Calculated properties

Formula  Symmetry  Case  Method  Remark  Energy given off on taking up O2 by the RPA [eV per molecule]
W2Si  Fddd  reaction: uptake_O2  the RPA on a reaction (on r2SCAN's orbitals, with some energies from r2SCAN)  from its rivals  8.83